Task: estimate the PBEsol result for rhombohedral Ga3NiHf2 in R-3m.
Answer: ρ_calc 11.18 g cm⁻³, energy above the convex hull of competing phases 70 meV atom⁻¹ and N(EF) 0.71 per eV per atom

Q: What does rev-vdW-DF2 give for hexagonal CaAs in P-62m?
A: The ρ_calc is 3.68 g cm⁻³, the energy above the convex hull of competing phases is -29 meV atom⁻¹ and the N(EF) is 0.09 per eV per atom.

Q: What does r2SCAN give for tetragonal CdAg8 in I4/mmm?
A: The ρ_calc is 10.26 g cm⁻³, the energy above the convex hull of competing phases is 1 meV atom⁻¹, the cohesive energy per atom is 2.69 eV per atom and the N(EF) is 0.29 per eV per atom.

Q: What does r2SCAN+rVV10 give for rhombohedral Sc2SiS in R-3m?
A: The ρ_calc is 3.27 g cm⁻³, the cohesive energy per atom is 5.52 eV per atom and the N(EF) is 0.245 per eV per atom.

Task: estimate the r2SCAN result for orthorhombic Hf5CaO11 in Cmcm.
Answer: ρ_calc 7.61 g cm⁻³, energy above the convex hull of competing phases 74 meV atom⁻¹ and cohesive energy per atom 7.52 eV per atom

Q: What does r2SCAN+rVV10 give for Bi-I?
A: The ρ_calc is 9.77 g cm⁻³, the energy above the convex hull of competing phases is 0 meV atom⁻¹, the cohesive energy per atom is 2.55 eV per atom and the N(EF) is 0.07 per eV per atom.
Experimentally, it has a density of 9.79 g/cm³ (trigonal, single crystal, 295 K) and a cohesive energy of 2.18 eV per atom (0 K).

Task: estimate the r2SCAN result for hexagonal GaNb4C2 in P6_3/mmc.
Answer: ρ_calc 7.73 g cm⁻³, energy above the convex hull of competing phases 13 meV atom⁻¹, cohesive energy per atom 6.87 eV per atom and N(EF) 0.30 per eV per atom

Q: What does r2SCAN give for monoclinic Tc2LaGe2 in C2/m?
A: The ρ_calc is 8.23 g cm⁻³, the energy above the convex hull of competing phases is -8 meV atom⁻¹, the cohesive energy per atom is 5.41 eV per atom and the N(EF) is 0.43 per eV per atom.

Q: What does r2SCAN give for monoclinic BiBO3 in P2_1/c?
A: The ρ_calc is 6.77 g cm⁻³, the energy above the convex hull of competing phases is 0 meV atom⁻¹ and the cohesive energy per atom is 5.38 eV per atom.

Q: What does r2SCAN give for Sr3RhN3 in P63/m?
A: The ρ_calc is 5.01 g cm⁻³, the energy above the convex hull of competing phases is 59 meV atom⁻¹, the cohesive energy per atom is 4.21 eV per atom and the N(EF) is 0.45 per eV per atom.

Task: estimate the r2SCAN+rVV10 result for monoclinic Sc3Se2S2 in C2/m.
Answer: ρ_calc 4.03 g cm⁻³, energy above the convex hull of competing phases 2 meV atom⁻¹, cohesive energy per atom 5.56 eV per atom and N(EF) 0.28 per eV per atom

Q: What does r2SCAN+rVV10 give for tetragonal MgCuAgSiTe4 in I-4?
A: The ρ_calc is 5.25 g cm⁻³, the energy above the convex hull of competing phases is 28 meV atom⁻¹ and the cohesive energy per atom is 3.30 eV per atom.